First-principles data

CrRh2Co in No. 139 by PBEsol (remark: doubtful) => average DOS within approximately ±0.4 eV of the Fermi level 1.252 states/eV per atom, spin polarization P close to the Fermi level -24.10 %, maximum atom-resolved spin moment 1.329 μB
Hf2NbCr2C5 in No. 160, neutral Hf_Nb center, 40-site supercell by r2SCAN => average DOS within approximately ±0.4 eV of the Fermi level 0.283 states/eV per atom, spin polarization P close to the Fermi level 40.08 %, total magnetic moment per cell 15.32 μB, maximum atom-resolved spin moment 2.127 μB